Simulation summary

Formula, System, Method, Remark, Dissociation energy at 0 K [eV]
the gas-phase dissociation Hf(OEt)⁺ → Hf⁺ + OEt, -, ωB97M-V//ωB97X-D3(BJ), not checked against measurements; spin-contaminated; an atom's spin-orbit lowering may be too small; a structure keeps a stray imaginary mode, 5.57
the gas-phase dissociation C5Me5H⁺ → C9H13 (SMILES CC1=C(C)C(C)=C(C)[CH]1) + CH3⁺, parent molecule: pentamethylcyclopentadiene, ωB97M-V//ωB97X-D3(BJ), not checked against measurements, 5.60
the gas-phase dissociation CoOF⁺ → CoO + F⁺, -, ωB97M-V//ωB97X-D3(BJ), not checked against measurements; a ground state's spin is unsure; spin-contaminated, 10.93
gas-phase dissociation Ru(CO)4(CNMe)⁺ → Ru(CO)4 + CNMe⁺, CNMe: methyl isocyanide, ωB97M-V//ωB97X-D3(BJ), not checked against measurements, 6.36
dissociation of MoO₂Br₂⁻ into MoOBr₂⁻ and O in the gas phase, -, ωB97M-V//ωB97X-D3(BJ), "not checked against measurements; unsure, as CCSD(T) disagrees", 6.31
I⁺ elimination from CClI₂⁺ in vacuum to yield CClI, -, ωB97M-V//ωB97X-D3(BJ), not checked against measurements, 4.39
dissociation of AlCl(SH)⁻ into Al(SH)⁻ and Cl in the gas phase, -, ωB97M-V//ωB97X-D3(BJ), not checked against measurements, 5.23
the gas-phase dissociation Sr(allyl)⁺ → Sr + allyl⁺, -, ωB97M-V//ωB97X-D3(BJ), not checked against measurements, 4.59
gas-phase fragmentation of the MoF(NH₂)⁻ anion to MoF⁻ and neutral NH₂, -, ωB97M-V//ωB97X-D3(BJ), not checked against measurements; a ground state's spin is unsure, 3.43
gas-phase dissociation InH3(NMe3)⁺ (in loosely held pieces) → InH3 + NMe3⁺, -, ωB97M-V//ωB97X-D3(BJ), not checked against measurements, 0.06
gas-phase dissociation SiMe(OEt)⁻ → SiMe⁻ + OEt, -, ωB97M-V//ωB97X-D3(BJ), not checked against measurements; a structure keeps a stray imaginary mode; more diffuse functions might bind the anion more; the ion is at best metastable, 4.00
the gas-phase dissociation PbBr3⁺ (rearranged) → PbBr2⁺ + Br, -, ωB97M-V//ωB97X-D3(BJ), not checked against measurements, 1.73
gas-phase reaction GeHF₂⁻ → GeHF + F⁻, -, ωB97M-V//ωB97X-D3(BJ), not checked against measurements, 3.09
the gas-phase dissociation SH⁻ → S⁻ + H, -, ωB97M-V//ωB97X-D3(BJ), not checked against measurements, 3.81
the gas-phase dissociation Si(OMe)3(StBu)⁻ (in loosely held pieces) → Si(OMe)3⁻ + StBu, -, ωB97M-V//ωB97X-D3(BJ), not checked against measurements, 2.95
gas-phase dissociation Hf(NEtMe)3⁺ (rearranged) → Hf(NEtMe)2⁺ (rearranged) + NEtMe, -, ωB97M-V//ωB97X-D3(BJ), not checked against measurements, 4.29
gas-phase fragmentation pathway [MnH]⁻ → [H]⁻ + Mn, -, ωB97M-V//ωB97X-D3(BJ), not checked against measurements, 1.61
Br⁺ elimination from SiHBr⁺ in vacuum to yield SiH, -, ωB97M-V//ωB97X-D3(BJ), not checked against measurements, 6.45
gas-phase dissociation GaMe3(C2H4)⁺ → GaMe2(C2H4) + CH3⁺, -, ωB97M-V//ωB97X-D3(BJ), not checked against measurements, 4.34
the gas-phase dissociation HfCp2Br⁺ → HfCpBr⁺ + Cp, -, ωB97M-V//ωB97X-D3(BJ), not checked against measurements, 5.20
dissociation of WHCl₃⁻ into WHCl₂⁻ and Cl in the gas phase, -, ωB97M-V//ωB97X-D3(BJ), not checked against measurements, 4.43
gas-phase fragmentation pathway [BeCl]⁺ → [Cl]⁺ + Be, -, ωB97M-V//ωB97X-D3(BJ), not checked against measurements, 8.34
gas-phase fragmentation pathway [SbH]⁺ → [H]⁺ + Sb, -, ωB97M-V//ωB97X-D3(BJ), not checked against measurements, 7.40
the gas-phase dissociation C2F5Br⁻ → CF3CFBr⁻ + F, parent molecule: bromopentafluoroethane, ωB97M-V//ωB97X-D3(BJ), not checked against measurements, 3.76